Computed values

We ran N12 on PdCu3Ag5 [Imm2] and found that its near-Fermi-level density of states (DOS, window half-width ≈ 0.4 eV) is 0.261 states/eV per atom and its ΔE_mix vs. I4/mmm PdCu8 and I4/mmm PdAg8 is 63.06 meV atom⁻¹.
We ran HSE06 on W-site vanadium (site 2 of 2) in TaW3Mo4 [Pmmm] (substituted fraction x = 1/12) and found that its near-Fermi-level density of states (DOS, window half-width ≈ 0.4 eV) is 0.371 states/eV per atom.
We ran PBEsol on Zn substituting for Cu in Co4NiCu [P-6] (1 in 6) and found that its near-Fermi-level density of states (DOS, window half-width ≈ 0.4 eV) is 1.040 states/eV per atom, its spin polarization around the Fermi energy is -64.89 % and its maximum site-projected spin moment is 1.672 μB.
When Zr-site Hf (site 1 of 2) in Zr3MoRu2Si3 [Cm] (substituted fraction x = 1/9) is calculated with rMS-RPBEl, the near-Fermi-level density of states (DOS, window half-width ≈ 0.4 eV) is 0.356 states/eV per atom.
When Bi-site Pb in YAuBi2 [P4/mmm] (substituted fraction x = 1/16) is calculated with PBEsol, the near-Fermi-level density of states (DOS, window half-width ≈ 0.4 eV) is 0.471 states/eV per atom.
When BaCu2Ga5 [Immm] is calculated with HSE03, the near-Fermi-level density of states (DOS, window half-width ≈ 0.4 eV) is 0.281 states/eV per atom.
When Pd-site Pt in PdAu4Al [Amm2] (substituted fraction x = 1/6) is calculated with PBEsol, the near-Fermi-level density of states (DOS, window half-width ≈ 0.4 eV) is 0.332 states/eV per atom.
We ran r2SCAN on a neutral Au vacancy (site 1 of 4) in AuInSn [Cm] (36-atom cell) and found that its near-Fermi-level density of states (DOS, window half-width ≈ 0.4 eV) is 0.378 states/eV per atom.
We ran PBEsol on K substituting for Hf (15-fold site) in Hf5Si3 [P63/mcm] (1 in 20) and found that its near-Fermi-level density of states (DOS, window half-width ≈ 0.4 eV) is 0.496 states/eV per atom.
When TiCu3 [P63/mmc] is calculated with MVS, the near-Fermi-level density of states (DOS, window half-width ≈ 0.4 eV) is 0.894 states/eV per atom.
When a neutral Pt vacancy defect (12-fold site) in CaMg2Pt9 [R-3m] (36-atom supercell) is calculated with HSE06, the near-Fermi-level density of states (DOS, window half-width ≈ 0.4 eV) is 0.452 states/eV per atom.
When Zr2Si [I4/mcm] is calculated with mBEEF, the near-Fermi-level density of states (DOS, window half-width ≈ 0.4 eV) is 0.555 states/eV per atom.
We ran r2SCAN on Au12Ge [Im-3] (remark: doubtful) and found that its near-Fermi-level density of states (DOS, window half-width ≈ 0.4 eV) is 0.351 states/eV per atom.
When Pd5Al3 [P63/mcm] is calculated with rSCAN, the near-Fermi-level density of states (DOS, window half-width ≈ 0.4 eV) is 0.317 states/eV per atom.
When U-site Hf in UReB3 [P63/mmc] (substituted fraction x = 1/6) is calculated with HISS, the near-Fermi-level density of states (DOS, window half-width ≈ 0.4 eV) is 0.149 states/eV per atom.
When Pt5Se3S [P1] is calculated with r2SCAN, the near-Fermi-level density of states (DOS, window half-width ≈ 0.4 eV) is 0.303 states/eV per atom and the ΔE_mix vs. P21/c Pt5Se4 and P21/c Pt5S4 is 4.707 meV atom⁻¹.